Relaxed structures from a DFT study of Ga at the Σ5 (001) twist grain boundary in fcc Cu

They can include metastable forms and reference structures, such as a clean host or a free molecule. Learned potentials proposed many of the starting structures, and made any amorphous part.

A periodic cell (Cu149Ga), relaxed in r2SCAN with the first 20 atoms held:
150
Lattice="5.6536 5.6536 0 -5.6536 5.6536 0 -2.8221 -0.5261 27.4167" pbc="T T T"
Cu 0.778 2.521 0.184
Cu -0.217 4.824 0.183
Cu -3.695 6.005 0.18
Cu 1.959 6.004 0.18
Cu -1.391 6.999 0.187
Cu 4.263 6.999 0.187
Cu 0.778 8.175 0.184
Cu -0.217 10.479 0.183
Cu -1.39 2.632 25.441
Cu -3.695 3.625 25.447
Cu -5.87 4.803 25.442
Cu -0.216 4.804 25.442
Cu -4.876 7.107 25.445
Cu 0.778 7.106 25.445
Cu -1.39 8.286 25.441
Cu -3.695 9.279 25.447
Cu -2.543 0.307 25.665
Cu -2.543 5.96 25.665
Cu -5.37 3.142 27.379
Cu 0.284 3.142 27.379
Cu -0.873 3.121 1.92
Cu -4.215 4.232 1.917
Cu 1.439 4.232 1.918
Cu -1.988 5.348 1.919
Cu 3.666 5.348 1.919
Cu -3.1 7.658 1.92
Cu 2.554 7.658 1.92
Cu -0.873 8.775 1.921
Cu 0.285 0.849 1.982
Cu 0.285 6.503 1.982
Cu -1.418 1.419 3.722
Cu 0.85 2.557 3.722
Cu -2.543 3.679 3.732
Cu 3.111 3.679 3.733
Cu -0.282 4.802 3.721
Cu -3.665 5.94 3.722
Cu 1.989 5.94 3.723
Cu -1.419 7.072 3.722
Cu 0.851 8.21 3.722
Cu -0.282 10.456 3.721
Cu 0.285 0.855 5.505
Cu -0.844 3.117 5.516
Cu -4.238 4.25 5.514
Cu 1.415 4.251 5.516
Cu -1.974 5.376 5.515
Cu 3.68 5.377 5.514
Cu 0.284 6.508 5.503
Cu -3.109 7.64 5.513
Cu 2.546 7.64 5.514
Cu -0.844 8.77 5.514
Cu -1.406 1.421 7.299
Cu 0.852 2.557 7.299
Cu -2.539 3.685 7.301
Cu -0.279 4.819 7.31
Cu -3.673 5.947 7.298
Cu 1.98 5.948 7.298
Cu -1.411 7.075 7.297
Cu 0.849 8.206 7.297
Cu -2.539 9.341 7.299
Cu -0.277 10.47 7.307
Cu -0.842 3.116 9.088
Cu -4.232 4.248 9.086
Cu 1.426 4.256 9.094
Cu -1.984 5.386 9.093
Cu 3.676 5.386 9.087
Cu -5.359 6.524 9.092
Cu 0.285 6.523 9.091
Cu -3.105 7.649 9.08
Cu 2.548 7.644 9.079
Cu -0.846 8.768 9.088
Cu -5.929 4.815 10.829
Cu -0.275 4.832 10.837
Cu -1.428 1.429 10.887
Cu 0.895 2.552 10.902
Cu -2.562 3.667 10.889
Cu -3.661 5.971 10.891
Cu 1.997 5.982 10.892
Cu -1.438 7.1 10.892
Cu 0.871 8.201 10.894
Cu -2.546 9.328 10.896
Cu -4.261 4.316 12.642
Cu -1.969 5.344 12.635
Cu 3.715 5.322 12.638
Cu -5.411 6.476 12.638
Cu 0.209 6.513 12.643
Cu -0.778 8.805 12.642
Ga -0.766 3.141 12.666
Cu 1.427 4.365 12.656
Cu -3.133 1.978 12.868
Cu -3.097 7.654 12.867
Cu -5.942 4.814 14.585
Cu -0.291 4.83 14.598
Cu -1.456 2.481 14.823
Cu -3.63 3.666 14.816
Cu 2.038 3.652 14.818
Cu 3.023 5.95 14.8
Cu -2.629 5.971 14.807
Cu -4.796 7.135 14.817
Cu 0.864 7.141 14.809
Cu -1.439 8.136 14.802
Cu -0.853 0.826 16.544
Cu -1.968 4.263 16.547
Cu -4.275 5.371 16.549
Cu 1.379 5.368 16.546
Cu -0.847 6.489 16.543
Cu 0.263 8.795 16.545
Cu -1.961 9.908 16.544
Cu -3.121 1.984 16.605
Cu 0.263 3.14 16.55
Cu -3.116 7.641 16.609
Cu -1.415 2.556 18.34
Cu -3.685 3.692 18.343
Cu 1.97 3.692 18.344
Cu -2.55 5.94 18.343
Cu 3.102 5.937 18.341
Cu -4.824 7.076 18.343
Cu 0.831 7.077 18.343
Cu -1.412 8.21 18.344
Cu -5.943 4.814 18.355
Cu -0.29 4.816 18.352
Cu -0.856 0.862 20.128
Cu -3.117 1.991 20.118
Cu -5.375 3.122 20.14
Cu 0.277 3.122 20.137
Cu -1.983 4.251 20.128
Cu -4.246 5.383 20.129
Cu 1.407 5.383 20.129
Cu -0.855 6.516 20.13
Cu -3.117 7.645 20.119
Cu -1.983 9.905 20.13
Cu -2.549 0.298 21.905
Cu -1.425 2.557 21.915
Cu -3.669 3.689 21.914
Cu -5.94 4.828 21.916
Cu -0.287 4.827 21.916
Cu -2.55 5.952 21.905
Cu -4.809 7.075 21.914
Cu 0.845 7.075 21.915
Cu -1.426 8.211 21.915
Cu -3.671 9.343 21.914
Cu -5.371 3.126 23.649
Cu 0.282 3.126 23.65
Cu -3.102 1.971 23.713
Cu -1.991 4.282 23.711
Cu -4.217 5.397 23.712
Cu 1.437 5.397 23.713
Cu -6.528 6.509 23.711
Cu -0.875 6.509 23.711
Cu -3.103 7.625 23.713
Cu -1.991 9.936 23.711

A slab (Cu149Ga), relaxed in r2SCAN with the first 20 atoms held:
150
Lattice="5.6536 5.6536 0 -5.6536 5.6536 0 0 0 38.16" pbc="T T F"
Cu 0.785 1.468 17.111
Cu -1.386 2.646 17.111
Cu 1.963 3.638 17.111
Cu -0.207 4.817 17.111
Cu 0.785 7.121 17.111
Cu -1.386 8.3 17.111
Cu 1.963 9.292 17.111
Cu -0.207 10.47 17.111
Cu -2.538 5.969 17.332
Cu 3.116 5.969 17.332
Cu 0.289 3.142 19.046
Cu 0.289 8.796 19.046
Cu -3.035 4.294 19.266
Cu 2.619 4.294 19.266
Cu -0.863 5.473 19.266
Cu 4.791 5.473 19.266
Cu -4.213 6.466 19.266
Cu 1.441 6.465 19.266
Cu -2.042 7.644 19.266
Cu 3.612 7.644 19.266
Ga -0.278 4.837 6.351
Cu 0.856 1.438 6.485
Cu -1.41 2.58 6.476
Cu -3.677 3.706 6.485
Cu 1.982 3.706 6.476
Cu -2.535 5.971 6.476
Cu 3.124 5.97 6.486
Cu 0.857 7.095 6.477
Cu -1.409 8.239 6.485
Cu -0.276 10.493 6.486
Cu -0.846 0.881 8.219
Cu 0.288 3.133 8.23
Cu -1.982 4.273 8.23
Cu 3.683 4.268 8.218
Cu -4.236 5.408 8.218
Cu 1.429 5.402 8.23
Cu -0.842 6.543 8.228
Cu -3.104 7.666 8.216
Cu 2.55 7.665 8.218
Cu 0.293 8.796 8.217
Cu 0.853 1.441 10.018
Cu -1.41 2.575 10.011
Cu -3.675 3.707 10.018
Cu 1.987 3.703 10.011
Cu -0.276 4.838 9.996
Cu -2.541 5.972 10.009
Cu 3.121 5.968 10.017
Cu 0.856 7.103 10.011
Cu -1.406 8.236 10.018
Cu -0.276 10.491 10.012
Cu -0.841 0.883 11.8
Cu 0.288 3.145 11.802
Cu -1.968 4.274 11.792
Cu 3.681 4.274 11.8
Cu -4.233 5.401 11.8
Cu 1.417 5.401 11.792
Cu -0.841 6.533 11.792
Cu -3.105 7.665 11.796
Cu 2.548 7.665 11.796
Cu 0.287 8.794 11.81
Cu 0.856 1.44 13.582
Cu -1.415 2.578 13.582
Cu -3.659 3.707 13.582
Cu 1.992 3.708 13.582
Cu -0.277 4.846 13.585
Cu -2.537 5.969 13.573
Cu 3.114 5.97 13.572
Cu 0.854 7.09 13.582
Cu -1.416 8.228 13.583
Cu -0.277 10.5 13.582
Cu 0.289 3.142 15.318
Cu 0.289 8.796 15.317
Cu -0.867 0.871 15.38
Cu -1.983 4.298 15.382
Cu 3.672 4.298 15.38
Cu -4.209 5.413 15.38
Cu 1.445 5.413 15.382
Cu -0.867 6.525 15.382
Cu -3.094 7.64 15.382
Cu 2.56 7.64 15.382
Cu -0.267 1.471 21
Cu 1.96 2.587 21.002
Cu -1.383 3.698 21.001
Cu -4.809 4.813 21
Cu 0.844 4.813 21
Cu -0.267 7.125 21
Cu 1.961 8.24 21.001
Cu -1.383 9.351 21
Cu -2.538 5.969 21.064
Cu 3.116 5.969 21.064
Cu -1.972 2.019 22.802
Cu 0.289 3.142 22.812
Cu -3.104 4.265 22.802
Cu 2.55 4.265 22.802
Cu -0.834 5.403 22.802
Cu 4.82 5.403 22.801
Cu -4.242 6.535 22.802
Cu 1.411 6.535 22.802
Cu -1.972 7.673 22.802
Cu 0.289 8.796 22.812
Cu -0.278 1.446 24.593
Cu 1.985 2.576 24.593
Cu -1.407 3.709 24.593
Cu -4.798 4.838 24.593
Cu 0.856 4.838 24.593
Cu -2.538 5.969 24.582
Cu 3.116 5.969 24.582
Cu -0.278 7.1 24.593
Cu 1.985 8.229 24.593
Cu -1.407 9.363 24.593
Cu -1.974 2.011 26.378
Cu 0.289 3.142 26.38
Cu -3.102 4.274 26.378
Cu 2.552 4.274 26.378
Cu -0.843 5.405 26.378
Cu 4.811 5.405 26.379
Cu -4.233 6.534 26.379
Cu 1.421 6.533 26.378
Cu -1.974 7.664 26.379
Cu 0.289 8.796 26.38
Cu -0.277 1.446 28.17
Cu 1.985 2.577 28.171
Cu -1.407 3.708 28.171
Cu -4.799 4.839 28.17
Cu 0.854 4.839 28.17
Cu -2.538 5.969 28.172
Cu 3.116 5.969 28.172
Cu -0.277 7.099 28.17
Cu 1.985 8.231 28.171
Cu -1.407 9.361 28.171
Cu -1.972 2.012 29.969
Cu 0.289 3.142 29.968
Cu -3.104 4.273 29.969
Cu 2.55 4.273 29.969
Cu -0.842 5.403 29.969
Cu 4.812 5.404 29.969
Cu -4.235 6.535 29.969
Cu 1.419 6.535 29.969
Cu -1.972 7.665 29.969
Cu 0.289 8.796 29.968
Cu -0.276 1.447 31.703
Cu 1.985 2.577 31.703
Cu -1.407 3.708 31.703
Cu -4.8 4.838 31.703
Cu 0.854 4.838 31.703
Cu -2.538 5.969 31.702
Cu 3.116 5.969 31.703
Cu -0.276 7.1 31.703
Cu 1.985 8.231 31.703
Cu -1.407 9.361 31.703

A slab (Cu149Ga), relaxed in r2SCAN with the first 20 atoms held:
150
Lattice="5.6536 5.6536 0 -5.6536 5.6536 0 0 0 38.16" pbc="T T F"
Cu 0.785 1.468 17.111
Cu -1.386 2.646 17.111
Cu 1.963 3.638 17.111
Cu -0.207 4.817 17.111
Cu 0.785 7.121 17.111
Cu -1.386 8.3 17.111
Cu 1.963 9.292 17.111
Cu -0.207 10.47 17.111
Cu -2.538 5.969 17.332
Cu 3.116 5.969 17.332
Cu 0.289 3.142 19.046
Cu 0.289 8.796 19.046
Cu -3.035 4.294 19.266
Cu 2.619 4.294 19.266
Cu -0.863 5.473 19.266
Cu 4.791 5.473 19.266
Cu -4.213 6.466 19.266
Cu 1.441 6.465 19.266
Cu -2.042 7.644 19.266
Cu 3.612 7.644 19.266
Cu 0.855 1.446 6.488
Cu -1.407 2.577 6.488
Cu -3.668 3.708 6.488
Cu 1.985 3.708 6.488
Cu -0.277 4.839 6.488
Cu -2.538 5.969 6.488
Cu 3.116 5.969 6.488
Cu 0.855 7.099 6.488
Cu -1.407 8.23 6.488
Cu -0.277 10.492 6.488
Cu -0.842 0.881 8.219
Cu 0.289 3.142 8.22
Cu -1.972 4.272 8.22
Cu 3.682 4.272 8.22
Cu -4.234 5.403 8.22
Cu 1.42 5.403 8.22
Cu -0.841 6.535 8.22
Cu -3.104 7.665 8.22
Cu 2.55 7.665 8.219
Cu 0.289 8.796 8.219
Cu 0.853 1.447 10.013
Cu -1.407 2.578 10.013
Cu -3.669 3.706 10.013
Cu 1.984 3.706 10.013
Cu -0.276 4.838 10.013
Cu -2.538 5.969 10.011
Cu 3.116 5.969 10.011
Cu 0.854 7.1 10.013
Cu -1.406 8.231 10.013
Cu -0.275 10.491 10.013
Cu -0.842 0.882 11.796
Cu 0.289 3.142 11.807
Cu -1.971 4.273 11.797
Cu 3.683 4.273 11.797
Cu -4.234 5.402 11.797
Cu 1.42 5.402 11.796
Cu -0.842 6.536 11.796
Cu -3.105 7.665 11.797
Cu 2.549 7.665 11.797
Cu 0.289 8.796 11.807
Cu 0.854 1.438 13.583
Cu -1.416 2.576 13.583
Cu -3.661 3.708 13.583
Cu 1.993 3.708 13.582
Cu -0.277 4.846 13.583
Cu -2.538 5.969 13.572
Cu 3.115 5.969 13.572
Cu 0.854 7.092 13.583
Cu -1.415 8.23 13.582
Cu -0.277 10.5 13.583
Cu 0.288 3.142 15.317
Cu 0.288 8.796 15.317
Cu -0.867 0.871 15.381
Cu -1.982 4.298 15.381
Cu 3.671 4.298 15.381
Cu -4.209 5.413 15.381
Cu 1.445 5.413 15.38
Cu -0.867 6.525 15.381
Cu -3.094 7.64 15.381
Cu 2.56 7.64 15.381
Cu -0.267 1.472 21
Cu 1.96 2.587 21.001
Cu -1.383 3.699 21.002
Cu -4.809 4.813 21.001
Cu 0.844 4.814 21
Cu -0.267 7.125 21
Cu 1.96 8.24 21.001
Cu -1.383 9.352 21.001
Cu -2.539 5.97 21.064
Cu 3.116 5.969 21.064
Cu -1.972 2.02 22.804
Cu 0.289 3.143 22.813
Cu -3.104 4.266 22.804
Cu 2.549 4.266 22.805
Cu -0.834 5.404 22.804
Cu 4.82 5.403 22.803
Cu -4.243 6.535 22.804
Cu 1.411 6.535 22.802
Cu -1.972 7.674 22.803
Cu 0.289 8.796 22.814
Cu -0.278 1.447 24.596
Cu 1.983 2.575 24.595
Cu -1.407 3.71 24.595
Cu -4.799 4.838 24.595
Cu 0.856 4.84 24.595
Cu -2.538 5.97 24.584
Cu 3.117 5.97 24.584
Cu -0.278 7.1 24.595
Cu 1.985 8.229 24.594
Cu -1.407 9.361 24.595
Cu -1.971 2.011 26.383
Cu 0.289 3.147 26.381
Cu -3.102 4.274 26.378
Cu 2.551 4.274 26.379
Cu -0.844 5.408 26.383
Cu 4.811 5.401 26.379
Cu -4.236 6.534 26.383
Cu 1.424 6.533 26.38
Cu -1.977 7.666 26.381
Cu 0.289 8.793 26.384
Cu -0.276 1.446 28.174
Cu 1.981 2.584 28.174
Cu -1.395 3.708 28.175
Cu -4.811 4.839 28.174
Cu 0.859 4.844 28.174
Cu -2.537 5.984 28.177
Cu 3.12 5.963 28.175
Cu -0.277 7.1 28.175
Cu 1.984 8.216 28.175
Cu -1.411 9.357 28.174
Cu -1.956 1.992 29.983
Cu 0.294 3.152 29.982
Ga -3.103 4.273 29.989
Cu 2.55 4.273 29.98
Cu -0.823 5.422 29.982
Cu 4.807 5.395 29.982
Cu 1.428 6.528 29.981
Cu -4.25 6.556 29.984
Cu -1.98 7.673 29.982
Cu 0.271 8.779 29.981
Cu -0.276 1.446 31.726
Cu 1.973 2.589 31.727
Cu -1.383 3.712 31.733
Cu -4.823 4.834 31.732
Cu 0.864 4.851 31.726
Cu -2.541 5.996 31.731
Cu 3.128 5.958 31.726
Cu -0.276 7.101 31.725
Cu 1.989 8.204 31.731
Cu -1.416 9.35 31.725

A slab (Cu150Ga), relaxed in r2SCAN with the first 20 atoms held:
151
Lattice="5.6536 5.6536 0 -5.6536 5.6536 0 0 0 38.16" pbc="T T F"
Cu 0.785 1.468 17.111
Cu -1.386 2.646 17.111
Cu 1.963 3.638 17.111
Cu -0.207 4.817 17.111
Cu 0.785 7.121 17.111
Cu -1.386 8.3 17.111
Cu 1.963 9.292 17.111
Cu -0.207 10.47 17.111
Cu -2.538 5.969 17.332
Cu 3.116 5.969 17.332
Cu 0.289 3.142 19.046
Cu 0.289 8.796 19.046
Cu -3.035 4.294 19.266
Cu 2.619 4.294 19.266
Cu -0.863 5.473 19.266
Cu 4.791 5.473 19.266
Cu -4.213 6.466 19.266
Cu 1.441 6.465 19.266
Cu -2.042 7.644 19.266
Cu 3.612 7.644 19.266
Cu 0.855 1.447 6.491
Cu -1.408 2.577 6.491
Cu -3.668 3.708 6.491
Cu 1.985 3.709 6.492
Cu -0.277 4.839 6.491
Cu -2.539 5.97 6.491
Cu 3.116 5.97 6.491
Cu 0.855 7.1 6.491
Cu -1.407 8.231 6.492
Cu -0.276 10.493 6.491
Cu -0.841 0.882 8.222
Cu 0.289 3.143 8.222
Cu -1.972 4.273 8.222
Cu 3.682 4.274 8.222
Cu -4.235 5.404 8.222
Cu 1.42 5.404 8.222
Cu -0.842 6.535 8.222
Cu -3.104 7.666 8.222
Cu 2.55 7.666 8.222
Cu 0.289 8.797 8.221
Cu 0.853 1.448 10.015
Cu -1.407 2.579 10.015
Cu -3.67 3.707 10.014
Cu 1.984 3.707 10.015
Cu -0.276 4.838 10.015
Cu -2.539 5.97 10.013
Cu 3.116 5.97 10.014
Cu 0.853 7.101 10.015
Cu -1.406 8.232 10.015
Cu -0.276 10.492 10.015
Cu -0.842 0.883 11.799
Cu 0.289 3.143 11.808
Cu -1.972 4.274 11.798
Cu 3.682 4.274 11.798
Cu -4.234 5.402 11.798
Cu 1.42 5.403 11.797
Cu -0.842 6.536 11.798
Cu -3.105 7.665 11.798
Cu 2.549 7.666 11.798
Cu 0.289 8.796 11.808
Cu 0.855 1.438 13.583
Cu -1.416 2.577 13.584
Cu -3.661 3.708 13.585
Cu 1.993 3.708 13.582
Cu -0.277 4.846 13.582
Cu -2.538 5.969 13.574
Cu 3.115 5.969 13.573
Cu 0.855 7.092 13.583
Cu -1.415 8.23 13.583
Cu -0.277 10.5 13.584
Cu 0.289 3.142 15.317
Cu 0.288 8.796 15.319
Cu -0.867 0.871 15.38
Cu -1.982 4.299 15.381
Cu 3.671 4.298 15.381
Cu -4.209 5.414 15.382
Cu 1.444 5.413 15.38
Cu -0.867 6.525 15.38
Cu -3.094 7.641 15.381
Cu 2.56 7.64 15.382
Cu -0.267 1.471 21
Cu 1.96 2.587 21.001
Cu -1.383 3.697 21.002
Cu -4.809 4.815 21.002
Cu 0.844 4.814 21
Cu -0.267 7.125 21
Cu 1.96 8.24 21.003
Cu -1.383 9.351 21.001
Cu -2.538 5.969 21.065
Cu 3.116 5.969 21.064
Cu -1.972 2.018 22.803
Cu 0.289 3.144 22.814
Cu -3.104 4.265 22.805
Cu 2.549 4.266 22.802
Cu -0.833 5.404 22.802
Cu 4.819 5.402 22.804
Cu -4.242 6.537 22.802
Cu 1.412 6.534 22.804
Cu -1.973 7.675 22.805
Cu 0.287 8.796 22.812
Cu -0.278 1.447 24.59
Cu 1.985 2.578 24.598
Cu -1.407 3.711 24.592
Cu -4.799 4.837 24.592
Cu 0.857 4.838 24.598
Cu -2.54 5.97 24.581
Cu 3.115 5.968 24.587
Cu -0.279 7.1 24.589
Cu 1.985 8.228 24.591
Cu -1.409 9.363 24.598
Cu -1.971 2.014 26.373
Cu 0.287 3.141 26.382
Cu -3.103 4.274 26.382
Cu 2.551 4.274 26.387
Cu -0.846 5.408 26.372
Cu 4.811 5.407 26.381
Cu -4.237 6.531 26.373
Cu 1.417 6.535 26.381
Cu -1.972 7.663 26.381
Cu 0.29 8.793 26.374
Cu -0.277 1.446 28.174
Cu 1.986 2.572 28.167
Cu -1.405 3.712 28.169
Cu -4.803 4.835 28.169
Cu 0.849 4.838 28.168
Cu -2.542 5.971 28.17
Cu 3.114 5.974 28.169
Cu -0.277 7.1 28.174
Cu 1.988 8.229 28.169
Cu -1.404 9.363 28.168
Cu -1.972 2.017 29.961
Cu 0.297 3.143 29.975
Cu -3.105 4.273 29.968
Cu 2.549 4.273 29.951
Cu -0.847 5.404 29.961
Cu 4.802 5.403 29.975
Cu -4.236 6.53 29.962
Cu 1.419 6.527 29.975
Cu -1.974 7.674 29.975
Cu 0.292 8.796 29.961
Cu -0.277 1.447 31.709
Cu 1.974 2.528 31.738
Cu -1.417 3.698 31.705
Cu -4.792 4.849 31.705
Cu 0.803 4.85 31.739
Cu -2.528 5.96 31.705
Cu 3.125 6.02 31.738
Cu -0.277 7.1 31.71
Cu 1.973 8.24 31.705
Cu -1.359 9.351 31.739
Ga 2.549 4.276 33.336
